crystal & symmetry & functional & remark & net spin moment [Bohr magnetons per atom] \\
\hline
Ag2In2HfTiS8 & P2221 & r2SCAN+rVV10 & - & 0.0 \\
SnO(SeO4) & C2/c & r2SCAN+rVV10 & - & 0.0 \\
Ta4Co3Au2 intermetallic & I4/mmm & r2SCAN & the magnetic order is undecided & 0.6 \\
LaTe3 (lanthanum telluride) & Cmcm & r2SCAN+D4 & - & 0.0 \\
Ni7In2GaN2 & Amm2 & revTPSS & - & 0.0 \\
Sr2CoMnSi2O10 & P-1 & r2SCAN & - & 0.0 \\
TiSi9C10 & P-4m2 & r2SCAN+rVV10 & - & 0.0 \\
CaAgReO5 (calcium silver rhenium oxide) & P4/nmm & r2SCAN & - & 0.0 \\
MgCdSn2As4 & I-4 & r2SCAN & - & 0.0 \\
Pt2Ge3 (platinum germanide) & Pnma & r2SCAN & - & 0.0 \\
Si2O3Cl2 & C2 & r2SCAN+rVV10 & - & 0.0 \\
K3TaF8 & P63mc & r2SCAN+rVV10 & - & 0.0 \\
K3NaO (potassium sodium oxide) & Pm-3m & r2SCAN & - & 0.0 \\
SrSc3HfInCON & Cmcm & r2SCAN & the magnetic order is undecided & 0.1 \\
Nb3B2 (niobium boride) & P4/mbm & MS2 & - & 0.0 \\
Cs11La13N2Se3S20 & P1 & r2SCAN & - & 0.0 \\
BaNiC2 (barium nickel carbide) & I-4m2 & PBEsol & - & 0.0 \\
η-carbide Mo6Ni6C & - & r2SCAN & - & 0.0 \\
CaY2HfTe6 (calcium yttrium hafnium telluride) & P-31m & r2SCAN+rVV10 & - & 0.0 \\
FeSi-type OsSi & P213 & r2SCAN & - & 0.0 \\
Ni6IrAl6Si2 (nickel iridium aluminum silicide) & R-3m & OFR2 & - & 0.0 \\
Zn2RhO4 (zinc rhodium oxide) & Imma & r2SCAN & the magnetic order is undecided & 0.1 \\
RaCu2ThS4 & C2/m & r2SCAN & - & 0.0 \\
Y20Hf9N32 (yttrium hafnium nitride) & Cm & HSE06 & - & 0.0 \\
MnP-type ZrTe & Pnma & r2SCAN & - & 0.0 \\
IrBi2 intermetallic & P21/c & r2SCAN & - & 0.0 \\
ReTcO6 & Fm-3m & r2SCAN & - & 0.0 \\
LaMoN3 (lanthanum molybdenum nitride) & R3c & PBEsol & - & 0.0 \\
Li9Ba2Cu19 intermetallic & P-3m1 & r2SCAN+rVV10 & the magnetic order is undecided & 0.0 \\
Bi2MnO4 (bismuth manganese oxide) & P42/mbc & r2SCANh & - & 0.0 \\
CoAlO3 (cobalt aluminum oxide) & R3c & r2SCAN0 & - & 0.0 \\
ThCdAs2 & P3m1 & r2SCAN+rVV10 & - & 0.0 \\